Calculated properties

r2SCAN run on SrO2 (I4/mmm) finished: largest principal effective mass of holes = 5.142 m_e, VB1–VB2 splitting at the VBM = 0.00 eV
r2SCAN run on orthorhombic NaGe2N3 (Cmc2_1, no. 36) finished: largest principal effective mass of holes = 6.06 m_e, VB1–VB2 splitting at the VBM = 0.05 eV, smallest splitting between the lowest and next conduction bands near the conduction band minimum = 1.82 eV, minimum energy spacing between the highest and second-highest valence bands near the band edge = 0.00 eV
r2SCAN run on monoclinic Ag2HgAl2Se5 (C2, no. 5) finished: largest principal effective mass of holes = 2.58 m_e, density of states effective mass of holes mdh = 3.48 m_e, VB1–VB2 splitting at the VBM = 0.13 eV, minimum energy spacing between the highest and second-highest valence bands near the band edge = 0.07 eV
r²SCAN+rVV10 run on trigonal Tl3Bi2I9 (P-3m1, no. 164) finished: largest principal effective mass of holes = 1.66 m_e, VB1–VB2 splitting at the VBM = 0.13 eV, smallest splitting between the lowest and next conduction bands near the conduction band minimum = 0.63 eV, minimum energy spacing between the highest and second-highest valence bands near the band edge = 0.00 eV
r²SCAN+rVV10 run on trigonal MgMn2As2 (P-3m1, no. 164) finished: largest principal effective mass of holes = 1.72 m_e, VB1–VB2 splitting at the VBM = 0.19 eV, smallest splitting between the lowest and next conduction bands near the conduction band minimum = 0.09 eV, minimum energy spacing between the highest and second-highest valence bands near the band edge = 0.10 eV
r2SCAN run on orthorhombic ZnAlAsSe (Pmm2, no. 25) finished: largest principal effective mass of holes = 6.41 m_e, density of states effective mass of holes mdh = 1.30 m_e, VB1–VB2 splitting at the VBM = 0.40 eV, minimum energy spacing between the highest and second-highest valence bands near the band edge = 0.32 eV, average effective mass of the heavier carrier = 0.40 m_e
r²SCAN+rVV10 run on monoclinic Pb2GeS4 (C2/c, no. 15) finished: largest principal effective mass of holes = 15.91 m_e, VB1–VB2 splitting at the VBM = 0.34 eV, smallest splitting between the lowest and next conduction bands near the conduction band minimum = 0.41 eV, minimum energy spacing between the highest and second-highest valence bands near the band edge = 0.05 eV, hole effective mass averaged in the layer plane = 0.24 m_e
r2SCAN run on triclinic barium tellurite (P-1, no. 2) finished: largest principal effective mass of holes = 28.88 m_e, VB1–VB2 splitting at the VBM = 0.12 eV, smallest splitting between the lowest and next conduction bands near the conduction band minimum = 0.24 eV, minimum energy spacing between the highest and second-highest valence bands near the band edge = 0.00 eV, abs(Ec↑ − Ec↓) = 0.00 eV, magnitude of the exchange splitting of the valence band edge = 0.00 eV
r²SCAN+rVV10 run on monoclinic Hg2UO4 (P2/m, no. 10) finished: largest principal effective mass of holes = 7.74 m_e, density of states effective mass of holes mdh = 2.78 m_e, VB1–VB2 splitting at the VBM = 0.71 eV, minimum energy spacing between the highest and second-highest valence bands near the band edge = 0.13 eV
r2SCAN run on hexagonal germanium monohydride (P6_3/mmc, no. 194) (remark: or more) finished: largest principal effective mass of holes = 50 m_e
r2SCAN run on trigonal CaMnZnP2 (P3m1, no. 156) finished: largest principal effective mass of holes = 1.00 m_e, VB1–VB2 splitting at the VBM = 0.22 eV, smallest splitting between the lowest and next conduction bands near the conduction band minimum = 0.19 eV, minimum energy spacing between the highest and second-highest valence bands near the band edge = 0.15 eV
r²SCAN+rVV10 run on rock-salt strontium monotelluride finished: largest principal effective mass of holes = 0.65 m_e, VB1–VB2 splitting at the VBM = 0.00 eV, smallest splitting between the lowest and next conduction bands near the conduction band minimum = 2.44 eV, minimum energy spacing between the highest and second-highest valence bands near the band edge = 0.00 eV
r2SCAN run on hexagonal InAlO3 (P6_3/mmc, no. 194) finished: largest principal effective mass of holes = 3.06 m_e, VB1–VB2 splitting at the VBM = 0.53 eV, smallest splitting between the lowest and next conduction bands near the conduction band minimum = 1.45 eV, minimum energy spacing between the highest and second-highest valence bands near the band edge = 0.12 eV
r2SCAN run on Li2MgZnSb2 (I-42d) finished: largest principal effective mass of holes = 0.38 m_e, VB1–VB2 splitting at the VBM = 0.00 eV, smallest splitting between the lowest and next conduction bands near the conduction band minimum = 0.00 eV, minimum energy spacing between the highest and second-highest valence bands near the band edge = 0.00 eV, r2SCAN max(me*, mh*) over all directions = 0.39 m_e
r2SCAN run on monoclinic Na5NbO5 (C2/c, no. 15) finished: largest principal effective mass of holes = 40.12 m_e, VB1–VB2 splitting at the VBM = 0.12 eV, smallest splitting between the lowest and next conduction bands near the conduction band minimum = 0.75 eV, minimum energy spacing between the highest and second-highest valence bands near the band edge = 0.00 eV, abs(Ec↑ − Ec↓) = 0.00 eV, magnitude of the exchange splitting of the valence band edge = 0.00 eV
PBEsol run on Li2HfN2 (P-3m1) finished: largest principal effective mass of holes = 3.16 m_e, density of states effective mass of holes mdh = 1.34 m_e, VB1–VB2 splitting at the VBM = 0.00 eV, minimum energy spacing between the highest and second-highest valence bands near the band edge = 0.00 eV
r2SCAN run on monoclinic ordered Hg0.5Zn0.5I2 (C2/c, no. 15) finished: largest principal effective mass of holes = 2.48 m_e, VB1–VB2 splitting at the VBM = 0.02 eV, smallest splitting between the lowest and next conduction bands near the conduction band minimum = 0.16 eV, minimum energy spacing between the highest and second-highest valence bands near the band edge = 0.00 eV, abs(Ec↑ − Ec↓) = 0.00 eV, magnitude of the exchange splitting of the valence band edge = 0.00 eV
r²SCAN+rVV10 run on trigonal Ba3Th3Sb2As4 (P-3m1, no. 164) finished: largest principal effective mass of holes = 39.06 m_e, VB1–VB2 splitting at the VBM = 0.00 eV, smallest splitting between the lowest and next conduction bands near the conduction band minimum = 0.31 eV, minimum energy spacing between the highest and second-highest valence bands near the band edge = 0.00 eV, average effective mass of the heavier carrier = 0.75 m_e, contrast in directionality between electrons and holes = 9.3
r2SCAN run on cubic Mn3As2 (Pn-3m, no. 224) finished: largest principal effective mass of holes = 1.34 m_e, VB1–VB2 splitting at the VBM = 0.39 eV, smallest splitting between the lowest and next conduction bands near the conduction band minimum = 0.41 eV, minimum energy spacing between the highest and second-highest valence bands near the band edge = 0.00 eV
r2SCAN run on orthorhombic Na2Sn2O3 (Pmn2_1, no. 31) finished: largest principal effective mass of holes = 3.13 m_e, VB1–VB2 splitting at the VBM = 1.62 eV, smallest splitting between the lowest and next conduction bands near the conduction band minimum = 0.00 eV, minimum energy spacing between the highest and second-highest valence bands near the band edge = 1.39 eV, average effective mass of the heavier carrier = 0.61 m_e
r²SCAN+rVV10 run on Si7AsH7 (Pm) (remark: or more) finished: largest principal effective mass of holes = 50 m_e
a calculation of effective masses (r²SCAN on HSE06+D3's structure, without spin-orbit coupling) run on orthorhombic LuSeBr (Pmmn, no. 59) (remark: or more) finished: largest principal effective mass of holes = 50 m_e
r2SCAN run on BaMgSnS4 (I-4) finished: largest principal effective mass of holes = 2.49 m_e, VB1–VB2 splitting at the VBM = 0.28 eV, min[E_CB2(k) − E_CB1(k)] for k near the CBM = 1.12 eV, minimum energy spacing between the highest and second-highest valence bands near the band edge = 0.19 eV
r²SCAN+rVV10 run on monoclinic Tl2MgHfS4 (C2/c, no. 15) finished: largest principal effective mass of holes = 0.85 m_e, VB1–VB2 splitting at the VBM = 1.01 eV, smallest splitting between the lowest and next conduction bands near the conduction band minimum = 0.00 eV, minimum energy spacing between the highest and second-highest valence bands near the band edge = 0.90 eV
r2SCAN run on BPS4 (I222) finished: largest principal effective mass of holes = 4.57 m_e, VB1–VB2 splitting at the VBM = 1.06 eV, smallest splitting between the lowest and next conduction bands near the conduction band minimum = 1.09 eV, minimum energy spacing between the highest and second-highest valence bands near the band edge = 0.76 eV, limited DOS mass of electrons calculated with r2SCAN = 1.50 m_e
r2SCAN run on NiAs-type baria (P6_3/mmc, no. 194) finished: largest principal effective mass of holes = 1.83 m_e, VB1–VB2 splitting at the VBM = 0.86 eV, smallest splitting between the lowest and next conduction bands near the conduction band minimum = 1.81 eV, minimum energy spacing between the highest and second-highest valence bands near the band edge = 0.42 eV
r²SCAN+rVV10 run on orthorhombic CsSb2I7 (Fmm2, no. 42) finished: largest principal effective mass of holes = 3.20 m_e, VB1–VB2 splitting at the VBM = 0.27 eV, smallest splitting between the lowest and next conduction bands near the conduction band minimum = 0.00 eV, minimum energy spacing between the highest and second-highest valence bands near the band edge = 0.02 eV, average effective mass of the heavier carrier = 0.42 m_e
r²SCAN+rVV10 run on rhombohedral caesium tin bromide (R-3c, no. 167) finished: largest principal effective mass of holes = 0.09 m_e, VB1–VB2 splitting at the VBM = 2.87 eV, smallest splitting between the lowest and next conduction bands near the conduction band minimum = 0.00 eV, minimum energy spacing between the highest and second-highest valence bands near the band edge = 2.76 eV, maximum electron or hole effective mass over all directions = 0.33 m_e
r2SCAN run on half-Heusler ZrRhBi finished: largest principal effective mass of holes = 0.53 m_e, VB1–VB2 splitting at the VBM = 0.00 eV, smallest splitting between the lowest and next conduction bands near the conduction band minimum = 0.36 eV, minimum energy spacing between the highest and second-highest valence bands near the band edge = 0.00 eV, limited DOS mass of electrons calculated with r2SCAN = 3.69 m_e
r2SCAN run on orthorhombic thallium(III) oxychloride (Pmmn, no. 59) finished: largest principal effective mass of holes = 21.32 m_e, VB1–VB2 splitting at the VBM = 0.00 eV, smallest splitting between the lowest and next conduction bands near the conduction band minimum = 2.33 eV, minimum energy spacing between the highest and second-highest valence bands near the band edge = 0.00 eV, abs(Ec↑ − Ec↓) = 0.00 eV, magnitude of the exchange splitting of the valence band edge = 0.00 eV
r²SCAN+rVV10 run on hexagonal BaAgP (P6_3/mmc, no. 194) finished: largest principal effective mass of holes = 0.948 m_e, VB1–VB2 splitting at the VBM = 0.00 eV, limited DOS effective mass of electrons = 1.11 m_e
r²SCAN+rVV10 run on orthorhombic Cs2LiInBi2 (Ibam, no. 72) finished: largest principal effective mass of holes = 2.62 m_e, VB1–VB2 splitting at the VBM = 0.13 eV, smallest splitting between the lowest and next conduction bands near the conduction band minimum = 0.13 eV, minimum energy spacing between the highest and second-highest valence bands near the band edge = 0.08 eV, average effective mass of the heavier carrier = 0.51 m_e, contrast in directionality between electrons and holes = 1.6